ωB97M-V//ωB97X-D3(BJ) run on gas-phase dissociative electron attachment e⁻ + SiMe2F(NHSiMe3) → SiMeF(NHSiMe3)⁻ + CH3 (remark: not checked against measurements) finished: thermochemical threshold energy at 0 K = 2.72 eV
ωB97M-V//ωB97X-D3(BJ) run on the gas-phase dissociative ionization e⁻ + Ga(allyl)Me → Ga(allyl)⁺ + CH3 + 2 e⁻ (remark: not checked against measurements) finished: thermochemical threshold energy at 0 K = 8.40 eV
CCSD(T)//ωB97X-D3(BJ) run on the gas-phase dissociative electron attachment e⁻ + TeH(NHMe) → TeH + NHMe⁻ (remark: not checked against measurements) finished: thermochemical threshold energy at 0 K = 1.46 eV
r²SCAN-D4//ωB97X-D3(BJ) run on the gas-phase dissociative ionization e⁻ + POCl2 → POCl + Cl⁺ + 2 e⁻ (remark: not checked against measurements) finished: thermochemical threshold energy at 0 K = 15.00 eV
ωB97M-V//ωB97X-D3(BJ) run on electron-induced loss of a singly charged chlorine cation from gas-phase PtCl3 leaving neutral PtCl2 and 2 free electrons (remark: not checked against measurements) finished: thermochemical threshold energy at 0 K = 14.82 eV
ωB97M-V//ωB97X-D3(BJ) run on gas-phase dissociative ionization e⁻ + MoCl4(OEt) → MoCl3(OEt)⁺ + Cl + 2 e⁻ (remark: not checked against measurements) finished: thermochemical threshold energy at 0 K = 10.35 eV
r²SCAN-D4//ωB97X-D3(BJ) run on gas-phase dissociative electron attachment e⁻ + Hf(vinyl)4 → Hf(vinyl)3⁻ + C2H3 (remark: not checked against measurements) finished: thermochemical threshold energy at 0 K = 3.09 eV
ωB97M-V//ωB97X-D3(BJ) run on reaction MoOI2(g) + e⁻ → MoI2⁺(g) + O⁻(g) + e⁻ (remark: not checked against measurements) finished: thermochemical threshold energy at 0 K = 13.28 eV
r²SCAN-D4//ωB97X-D3(BJ) run on gas-phase DEA reaction TaOBr2 + e⁻ → TaOBr + Br⁻ (remark: not checked against measurements; a ground state's spin is unsure) finished: thermochemical threshold energy at 0 K = 1.33 eV
B2GP-PLYP-D3(BJ)//ωB97X-D3(BJ) run on the gas-phase dissociative ionization e⁻ + WF3Cl3 → WF2Cl3⁺ + F + 2 e⁻ (remark: not checked against measurements) finished: thermochemical threshold energy at 0 K = 12.67 eV
PBE0-D3(BJ)//ωB97X-D3(BJ) run on gas-phase ion-pair formation e⁻ + SiCl2(PMe3) → SiCl2⁻ + PMe3⁺ + e⁻ (remark: not checked against measurements) finished: thermochemical threshold energy at 0 K = 7.57 eV
PBE0-D3(BJ)//ωB97X-D3(BJ) run on gas-phase ion-pair formation e⁻ + MoCp(OH) → Mo(OH)⁺ + Cp⁻ + e⁻ (remark: not checked against measurements) finished: thermochemical threshold energy at 0 K = 9.80 eV
CCSD(T)//ωB97X-D3(BJ) run on gas-phase dissociative electron attachment e⁻ + SnMe3Br → SnMe3 + Br⁻ (remark: not checked against measurements) finished: thermochemical threshold energy at 0 K = 0.45 eV
ωB97M-V//ωB97X-D3(BJ) run on the gas-phase dissociative electron attachment e⁻ + Ta(O)Me → TaMe⁻ + O (remark: not checked against measurements; spin-contaminated) finished: thermochemical threshold energy at 0 K = 7.32 eV
B2GP-PLYP-D3(BJ)//ωB97X-D3(BJ) run on gas-phase ion-pair formation e⁻ + SnEt4 → SnEt3⁺ + C2H5⁻ + e⁻ (remark: not checked against measurements) finished: thermochemical threshold energy at 0 K = 9.15 eV
ωB97M-V//ωB97X-D3(BJ) run on gas-phase dissociative ionization e⁻ + BMe2(OMe) → BMe2 + OCH3⁺ (rearranged) + 2 e⁻ (remark: not checked against measurements) finished: thermochemical threshold energy at 0 K = 13.03 eV
B2GP-PLYP-D3(BJ)//ωB97X-D3(BJ) run on gas-phase dissociative electron attachment e⁻ + HfF4(NCMe) → HfF4⁻ + MeCN, NCMe: acetonitrile (remark: not checked against measurements) finished: thermochemical threshold energy at 0 K = 0.46 eV
ωB97M-V//ωB97X-D3(BJ) run on the gas-phase dissociative electron attachment e⁻ + AcOnBu → nBu⁻ + OAc, parent molecule: butyl acetate (remark: not checked against measurements) finished: thermochemical threshold energy at 0 K = 3.89 eV
ωB97M-V//ωB97X-D3(BJ) run on the gas-phase ion-pair formation e⁻ + GeMeF → GeF⁺ + CH3⁻ + e⁻ (remark: not checked against measurements) finished: thermochemical threshold energy at 0 K = 10.16 eV
B2GP-PLYP-D3(BJ)//ωB97X-D3(BJ) run on gas-phase dissociative electron attachment e⁻ + MoO(Me-amd)2 → Mo(Me-amd)2⁻ (rearranged) + O, Me-amd: N,N'-dimethylacetamidinato (remark: not checked against measurements; spin-contaminated) finished: thermochemical threshold energy at 0 K = 7.75 eV
PBE0-D3(BJ)//ωB97X-D3(BJ) run on reaction OsO3F(g) + e⁻ → OsO2F⁺(g) + O⁻(g) + e⁻ (remark: not checked against measurements) finished: thermochemical threshold energy at 0 K = 12.74 eV
PBE0-D3(BJ)//ωB97X-D3(BJ) run on gas-phase electron–TaFCl3 collision process yielding the TaCl3⁺ fragment ion, a neutral F atom and 2 free electrons (remark: not checked against measurements) finished: thermochemical threshold energy at 0 K = 13.33 eV
B2GP-PLYP-D3(BJ)//ωB97X-D3(BJ) run on gas-phase dissociative electron attachment e⁻ + Mo(O)MeCl → MoMeCl + O⁻ (remark: not checked against measurements) finished: thermochemical threshold energy at 0 K = 5.50 eV
PBE0-D3(BJ)//ωB97X-D3(BJ) run on NH2⁻ + MoF fragmentation channel in DEA to gaseous MoF(NH2) (remark: not checked against measurements) finished: thermochemical threshold energy at 0 K = 2.89 eV